C54 TiSi₂(001)/Ru(0001) coincidence interface with W at a substitutional Si site, one impurity atom per 0.79 nm², supercell of 1:3 surface unit cells, 29.9° in-plane rotation, 2% and 1.4% strain applied to ruthenium, indexed with a < b < c
functional: RPBE
remark: the same calculation in r2SCAN missed its lab check; an idealized interface, with no sites tried inside the Ru; the conductor would break within itself first
Rice-Wang change in work of separation per solute atom, solute on the TiSi₂ fracture surface (negative if embrittling): -0.74 eV

interstitial F at the coincidence interface of NiAl(110) with N-terminated wurtzite AlN(000-1), one solute atom per 0.93 nm², matched at 8:11 surface cells, rotated by 12.4°, AlN strained by 3.7% and -2.7%
functional: RPBE
remark: the same calculation in r2SCAN missed its lab check; an idealized interface, with no sites tried inside the AlN; a lower, rearranged form on a fracture surface isn't counted; the conductor would break within itself first; includes a transfer of charge that parted faces wouldn't have
Rice-Wang change in work of separation per solute atom, solute on the AlN fracture surface (negative if embrittling): 0.81 eV

ruthenium substituted for silicon at the (112)[1-10] symmetrical tilt grain boundary in C11b-structured WSi₂, 1 solute atom per 0.82 nm²
functional: r²SCAN
remark: not checked against measurements
solute-induced change in the work of separation per solute atom in the Rice-Wang model, lowest-energy site on either fracture surface (negative = embrittling): -0.02 eV
segregation-induced change in ideal work of fracture per unit area, solute at its most stable site on either fracture surface: 0.00 J/m2
free-surface segregation energy ΔE_seg^FS in WSi₂, relative to the solute on a substitutional bulk site, for the most stable site on either fracture surface (negative = segregation favored): -2.42 eV

Ag substituting for Co at the coincidence interface of Si-terminated CoSi₂(111) with Ta-terminated WC-type TaN(0001), areal solute density 1/0.86 nm⁻², commensurate 7:12 surface cells, θ = 10.9°, ε(TaN) = -2.2%, -2.2%
functional: GGA-PBEsol
remark: the same calculation in r2SCAN missed its lab check; an idealized interface, with no sites tried inside the TaN; the conductor would break within itself first
Rice-Wang change in work of separation per solute atom, solute on the TaN fracture surface (negative if embrittling): -0.64 eV

Cl_Mo substitutional defect at the coincidence-site interface of tetragonal-phase MoSi₂(110) and N-terminated WC-structured TaN(0001), areal solute density 1/0.71 nm⁻², commensurate 4:9 surface cells, θ = 0.1°, ε(TaN) = 2.8%, 2.5%
functional: r²SCAN
remark: this method missed its lab check; an idealized interface, with no sites tried inside the TaN; may depend strongly on the coverage; the fracture surfaces are metastable; the host has moments that may be an artifact
Rice-Wang change in work of separation per solute atom, solute on the MoSi₂ fracture surface (negative if embrittling): -4.53 eV
solute-induced change in the work of separation per unit area, with the solute left on the MoSi₂ fracture surface: -1.03 J/m2

Co substituting for Rh at the coincidence interface of RhAl(110) with O-terminated α-quartz SiO2(0001), one solute atom per 1.25 nm², matched at 10:6 surface cells, rotated by 0°, SiO2 strained by 0.9% and -1.1%
functional: RPBE
remark: the same calculation in r2SCAN missed its lab check; an idealized interface, with no sites tried inside the SiO2; the partner has distorted; the conductor would break within itself first; the fracture surfaces are metastable; the bare oxygen-rich face may have a lower form
Rice-Wang change in work of separation per solute atom, solute on the RhAl fracture surface (negative if embrittling): 0.50 eV

B at the Cu/rock-salt TaN coincidence interface (Cu(111) ∥ TaN(111), Ta-terminated), areal solute density 1/0.72 nm⁻², commensurate 13:9 surface cells, θ = 13.9°, ε(TaN) = -2.3%, -2.3%
functional: RPBE
remark: the same calculation in r2SCAN missed its lab check; an idealized interface, with no sites tried inside the TaN; the partner has distorted; the conductor would break within itself first
solute-induced change in the work of separation per solute atom in the Rice-Wang model, solute on the Cu side after fracture (negative = embrittling): 1.14 eV

Sn substituting for Al at the (112)[1-10] symmetric tilt grain boundary in θ-CuAl2, one solute atom per 0.83 nm²
functional: RPBE
remark: not checked against measurements; the fracture surfaces are metastable
Rice-Wang change in work of separation per solute atom, solute left in its as-cleaved position (negative if embrittling): -0.45 eV